{"formula": "wolframite-type manganese molybdate", "case": "-2.25% (001) biaxial strain", "xc": "PBEsol+U", "largest spin moment on one atom [μB]": 4.429}
{"formula": "As2 Ca1 Pd2 Y1", "sg": "P-3m1, No. 164", "xc": "DFT (r2SCAN)", "density of states within about 0.2 eV of the Fermi level [states/eV per atom]": 0.255}